Computed values

According to DFT-PBEsol, orthorhombic LaBCO (uniaxial ε_[001] = +3%, ε_⊥ = 0) has a mean nearest-neighbour (NN) spacing of 2.102 angstrom, a shortest La–neighbor distance in the first coordination shell of 2.504 angstrom and a d_max from La to its first coordination shell of 2.512 angstrom. According to DFT-PBEsol, O3-NaTiO₂ (cell parameters taken from CuTiO₂) has a mean nearest-neighbour (NN) spacing of 1.961 angstrom and an average nearest-neighbor distance at the 2-coordinate Na site of 1.959 angstrom.